LDA gives WMoSi4 (P4/mmm) a heat of formation of -0.52 eV/atom.
PET-MAD-S 1.6 (machine-learned potential) gives Hg6S5Se (Pmm2) a V/N of 26.7 Å^3/atom.